* luzonite Ga0.75Al0.25As (P-43m), Sr on the Ga site (Sr_Ga), alloy with ordered site occupancies: DD-RSH-CAM nearest-neighbor Sr-As distance (charge state 0) 2.85 angstrom, displacement of Sr from the lattice site in charge state 0 0.54 angstrom, nearest-neighbor Sr-As distance (charge state -1) 2.86 angstrom, displacement of Sr from the lattice site in charge state -1 0.57 angstrom
* ordered Ga0.875Al0.125As (F-43m), Sr on the Al site (Sr_Al), alloy with ordered site occupancies: DD-RSH-CAM (remark: this charge state isn't settled) nearest-neighbor Sr-As distance (charge state +1) 2.82 angstrom, displacement of Sr from the lattice site in charge state +1 1.07 angstrom